Q: What does r2SCAN give for Ba3Lu4O9 (R3) (+0.75% shear strain between [1-100] and [0001])?
A: The mean nearest-neighbor separation is 2.268 angstrom, the minimum distance from O to its nearest neighbors is 2.158 angstrom and the maximum first-shell bond length around oxygen is 2.362 angstrom.

Q: What does r2SCAN give for rhombohedral In₄Al₃As₂Sb₅ (No. 160) (+3% uniaxial deformation along [0001], cell otherwise fixed)?
A: The mean nearest-neighbor separation is 2.699 angstrom, the minimum distance from As to its nearest neighbors is 2.512 angstrom and the maximum first-shell bond length around arsenic is 2.707 angstrom.

Q: What does HSE06 give for rhombohedral Al₂ZnGeO₆ (No. 146) (lattice fixed to that of Sc₂ZnGeO₆)?
A: The mean nearest-neighbor separation is 1.967 angstrom and the ⟨d⟩ from the Al site to its 6 NNs is 2.039 angstrom.

Task: estimate the PBEsol result for orthorhombic HfPdGeSi (No. 31) (lattice fixed to that of TiPdGeSi).
Answer: mean nearest-neighbor separation 2.550 angstrom and ⟨d⟩ from the Hf site to its 10 NNs 2.746 angstrom

Q: What does r2SCAN give for alpha-germanium telluride ((0001) biaxial strain, ε_∥ = +1%, ε_⊥ = 0)?
A: The mean nearest-neighbor separation is 2.829 angstrom, the minimum distance from Te to its nearest neighbors is 2.829 angstrom and the maximum first-shell bond length around tellurium is 3.326 angstrom.

Q: What does r2SCAN give for V4C2AsSe (P-6m2) (on the lattice of Ti4C2AsSe)?
A: The mean nearest-neighbor separation is 2.260 angstrom and the ⟨d⟩ from the V site to its 3 NNs is 2.120 angstrom.

Task: estimate the r2SCAN result for SnSi11 (P-4m2) (on the lattice of GeSi11).
Answer: mean nearest-neighbor separation 2.348 angstrom and ⟨d⟩ from the Sn site to its 4 NNs 2.504 angstrom

Q: What does r2SCAN give for trigonal AgSnGaF₆ (No. 143) ((0001) biaxial strain, ε_∥ = +3%, ε_⊥ = 0) (remark: doubtful: two programs disagree under PBEsol)?
A: The mean nearest-neighbor separation is 2.020 angstrom and the maximum first-shell bond length around silver is 2.629 angstrom.

Q: What does r2SCAN give for tetragonal Ag₂ZnSe₄ (No. 88) (lattice fixed to that of Ag₂CdSe₄)?
A: The mean nearest-neighbor separation is 2.547 angstrom and the ⟨d⟩ from the Zn site to its 8 NNs is 2.933 angstrom.

Task: estimate the HSE06 result for tetragonal Mg₂Zn₂SeTe₃ (No. 115) ([100]–[001] shear strain: +1.5%).
Answer: mean nearest-neighbor separation 2.653 angstrom, minimum distance from Te to its nearest neighbors 2.653 angstrom and maximum first-shell bond length around tellurium 2.775 angstrom

Task: estimate the r2SCAN result for AuAg3 (I4/mmm) (-3% biaxial strain in the (001) plane, other dimensions held).
Answer: mean nearest-neighbor separation 2.818 angstrom, minimum distance from Ag to its nearest neighbors 2.818 angstrom and maximum first-shell bond length around silver 2.861 angstrom

Task: estimate the r2SCAN result for Cu2ZnGeSe4 (I-4) (on the lattice of Cu2ZnSnSe4).
Answer: mean nearest-neighbor separation 2.456 angstrom and ⟨d⟩ from the Ge site to its 4 NNs 2.451 angstrom

Q: What does r2SCAN give for full-Heusler Co₂FeSi ((001) biaxial strain, ε_∥ = +2.25%, ε_⊥ = 0)?
A: The mean nearest-neighbor separation is 2.461 angstrom, the minimum distance from Si to its nearest neighbors is 2.461 angstrom and the maximum first-shell bond length around silicon is 2.461 angstrom.

Q: What does r2SCAN give for tetragonal Ac₂SeSBr₂ (No. 115) ((001) biaxial strain, ε_∥ = +1.5%, ε_⊥ = 0)?
A: The mean nearest-neighbor separation is 3.173 angstrom, the minimum distance from Br to its nearest neighbors is 3.416 angstrom and the maximum first-shell bond length around bromine is 3.730 angstrom.

Q: What does r2SCAN give for L12 ZrRh₃ ((111) biaxial strain, ε_∥ = +3.6%, ε_⊥ = 0)?
A: The mean nearest-neighbor separation is 2.812 angstrom, the minimum distance from Zr to its nearest neighbors is 2.812 angstrom and the maximum first-shell bond length around zirconium is 2.878 angstrom.

Task: estimate the r2SCAN result for rhombohedral BaRhAu₂ (No. 166) (lattice fixed to that of BaRhCu₂).
Answer: mean nearest-neighbor separation 2.730 angstrom and ⟨d⟩ from the Au site to its 6 NNs 2.707 angstrom

Task: estimate the r²SCAN+D3(BJ) result for rhombohedral PtSSe (No. 166) ([11̄00]–[0001] shear strain: +1.8%).
Answer: mean nearest-neighbor separation 2.435 angstrom, minimum distance from S to its nearest neighbors 2.410 angstrom and maximum first-shell bond length around sulfur 2.412 angstrom

Q: What does r2SCAN give for cubic ZrV₄Hf (No. 216) (lattice fixed to that of ZrV₄W)?
A: The mean nearest-neighbor separation is 2.669 angstrom and the ⟨d⟩ from the Hf site to its 16 NNs is 2.993 angstrom.

Task: estimate the PBEsol result for triclinic LaPtO₄ (No. 2) (lattice fixed to that of LaNiO₄).
Answer: mean nearest-neighbor separation 1.838 angstrom and ⟨d⟩ from the Pt site to its 4 NNs 1.918 angstrom

Q: What does r2SCAN give for trigonal AlSbO₄ (aluminum antimonate) (No. 152) (lattice fixed to that of AlAsO₄)?
A: The mean nearest-neighbor separation is 1.764 angstrom and the ⟨d⟩ from the Sb site to its 4 NNs is 1.862 angstrom.

Task: estimate the r2SCAN result for Au3Cd2 (I4/mmm) (on the lattice of Au3Ag2).
Answer: mean nearest-neighbor separation 2.880 angstrom and ⟨d⟩ from the Cd site to its 12 NNs 2.906 angstrom

Q: What does HSE06 give for Li3PSe4 (P-43m) (on the lattice of Li3PS4)?
A: The mean nearest-neighbor separation is 2.313 angstrom and the mean radius of the first coordination shell around the selenium site is 2.204 angstrom.

Q: What does r2SCAN give for monoclinic Pb₃SnS₄ (No. 12) ((001) biaxial strain, ε_∥ = +1.5%, ε_⊥ = 0)?
A: The mean nearest-neighbor separation is 2.957 angstrom, the minimum distance from Pb to its nearest neighbors is 2.966 angstrom and the maximum first-shell bond length around lead is 3.040 angstrom.

Task: estimate the r2SCAN result for cubic ScTiCo₄ (No. 216) (lattice fixed to that of ScHfCo₄) (remark: doubtful).
Answer: mean nearest-neighbor separation 2.536 angstrom and ⟨d⟩ from the Ti site to its 16 NNs 2.843 angstrom

Q: What does r2SCAN give for trigonal In₄N₂PSb (No. 156) ((0001) biaxial strain, ε_∥ = -3%, ε_⊥ = 0)?
A: The mean nearest-neighbor separation is 2.310 angstrom and the minimum distance from In to its nearest neighbors is 2.152 angstrom.

Task: estimate the r2SCAN result for orthorhombic MoGeSi (No. 44) (lattice fixed to that of TiGeSi).
Answer: mean nearest-neighbor separation 2.658 angstrom and ⟨d⟩ from the Mo site to its 12 NNs 2.774 angstrom

Task: estimate the r2SCAN result for tetragonal LaTaGe (No. 129) (lattice fixed to that of LaZrGe).
Answer: mean nearest-neighbor separation 2.942 angstrom and ⟨d⟩ from the Ta site to its 8 NNs 2.929 angstrom

Task: estimate the r2SCAN result for In2Al2N3As (Cm) (on the lattice of In2Al2N3P).
Answer: mean nearest-neighbor separation 2.015 angstrom and ⟨d⟩ from the As site to its 4 NNs 2.352 angstrom

Q: What does r²SCAN+rVV10 give for CdAu2F8 (C2/m) (on the lattice of MgAu2F8)?
A: The mean nearest-neighbor separation is 1.944 angstrom and the ⟨d⟩ from the Cd site to its 6 NNs is 2.185 angstrom.

Task: estimate the r²SCAN+rVV10 result for MnSnS4 (P2/m) (+4.5% shear strain between [010] and [001]).
Answer: mean nearest-neighbor separation 2.398 angstrom, minimum distance from Sn to its nearest neighbors 2.506 angstrom and maximum first-shell bond length around tin 2.572 angstrom

Q: What does r2SCAN give for cubic CoPtGe (No. 216) (lattice fixed to that of RhPtGe)?
A: The mean nearest-neighbor separation is 2.491 angstrom and the ⟨d⟩ from the Co site to its 4 NNs is 2.491 angstrom.

Task: estimate the r2SCAN result for tetragonal MgPbC₄N₄S₄ (No. 82) (lattice fixed to that of MgHgC₄N₄S₄).
Answer: mean nearest-neighbor separation 1.485 angstrom and ⟨d⟩ from the Pb site to its 4 NNs 2.886 angstrom